DFT results

We ran hybrid DFT (HSE06) on Cu on the Ir site in rhombohedral RhIr (R3̄m) (on 1 of 16 sublattice sites) (remark: doubtful: it includes the strain energy of another functional's geometry) and found that its substitution energy E_sub is 0.17 eV. When P substituting for N in Zr3SnN (Cmcm) (1 in 6) is calculated with MACE-MPA-0 (machine-learned potential), the substitution energy E_sub is 1.22 eV. We ran DFT (PBEsol) on Cd on the Ag site in cubic Ag₃CrSe₄ (P4̄3m) (on 1 of 12 sublattice sites) and found that its substitution energy E_sub is -0.85 eV. When Ru on the Si site (site 5 of 5) in trigonal SiC (P3m1) (on 1 of 20 sublattice sites) is calculated with TM (remark: doubtful: it includes the strain energy of another functional's geometry), the substitution energy E_sub is 4.26 eV. We ran r2SCAN+rVV10 on Pd on the Ag site (next to 8 Ag and 4 Ga) in tetragonal SnGaAg₆ (P4/mmm) (on 1 of 24 sublattice sites) (remark: doubtful: it includes the strain energy of another functional's geometry) and found that its substitution energy E_sub is -0.66 eV. When In on the Zn site (9-fold site) in orthorhombic Zn₅Rh₂La (Immm) (on 1 of 20 sublattice sites) is calculated with MS0 (remark: doubtful: it includes the strain energy of another functional's geometry), the substitution energy E_sub is -0.08 eV. When Cs substituting for Rb in RbLaTl2Br6 (R3) (1 in 4) is calculated with DFT (r2SCAN), the substitution energy E_sub is -0.05 eV. When La on the Ba site in orthorhombic SnGa₄Pd₃Ba₂ (C222) (on 1 of 6 sublattice sites) is calculated with MACE-MPA-0 (machine-learned potential), the substitution energy E_sub is -0.64 eV. When Hg on the Ga site (4-fold site) in orthorhombic Ga₃Ir₄TaCa₂ (C222) (on 1 of 9 sublattice sites) is calculated with vdW-DF2, the substitution energy E_sub is 2.14 eV. When Na substituting for Ta in Ta3Sn (Pm-3n) (1 in 24) is calculated with DFT (r2SCAN), the substitution energy E_sub is 2.26 eV. We ran r2SCAN+D3(BJ) on S on the O site (site 4 of 4) in orthorhombic Sr₄Ba₃O₇ (Immm) (on 1 of 14 sublattice sites) and found that its substitution energy E_sub is 1.71 eV. We ran DFT (r2SCAN) on I substituting for Se in Be3ZnSe4 (P-43m) (1 in 32) (remark: doubtful) and found that its substitution energy E_sub is 3.12 eV. We ran DFT (r2SCAN) on N substituting for C in UB2C (R-3m) (1 in 6) (remark: doubtful: it includes the strain energy of another functional's geometry) and found that its substitution energy E_sub is -1.24 eV. When Ca on the Hf site in tetragonal Ni₂HfSi₂ (I4/mmm) (on 1 of 5 sublattice sites) is calculated with r2SCAN+SOC, the substitution energy E_sub is 0.86 eV. When Zn on the Mo site in hexagonal Ga₂Mo₂C (P6₃/mmc) (on 1 of 16 sublattice sites) is calculated with r2SCAN+D3(BJ)-ATM (remark: doubtful), the substitution energy E_sub is 1.52 eV. We ran mBEEF on W on the Sc site (8-fold site) in tetragonal InZn₂Sc₃ (P4/mmm) (on 1 of 12 sublattice sites) (remark: doubtful: it includes the strain energy of another functional's geometry) and found that its substitution energy E_sub is 2.44 eV.